## ilmenite-type ZnGeO3 in R-3
BSE on r2SCAN results
linear dichroism in O K-edge XAS: 1.03 Mb
redshift of the first oxygen K-edge peak from the conduction band onset by the Bethe-Salpeter equation: -1.2 eV